Calculated properties

MgO [Fm$\bar{3}$m], substitutional vanadium on the Mg site, net charge: +1, number of unpaired electrons: 2 by DFT-PBEsol (remark: sensitive to a small gap between the defect's levels) => longitudinal force constant Φ$_L$(V–O) for the 4 O atoms nearest to V 3.6 eV/Å², k$_{stretch}$(V–O) for the 5th–6th nearest O 3.9 eV/Å²